SiMeCl3 adsorbed on bare C54-TiSi2(001), molecularly adsorbed at 0.64 per nm²
functional: r²SCAN+rVV10
remark: not checked against measurements; the thin slab distorts; the surface is metastable, as it has a lower form; at best metastable, as a reacted form is lower in r2SCAN+rVV10
adsorption energy E_ads (negative = exothermic): -0.82 eV